DFT results

With PBEsol at r²SCAN's lattice, we obtain for the hydrogen–carbon complex (Hᵢ–C_{Si}) in 3C-silicon carbide in F4̄3m, No. 216 (3C polytype, defect charge 0, C_3v-symmetric configuration) a minimum H-C bond distance at the defect site of 1.113 angstrom and an average distance between the defect C atom and 3 neighboring C atoms of 1.563 angstrom.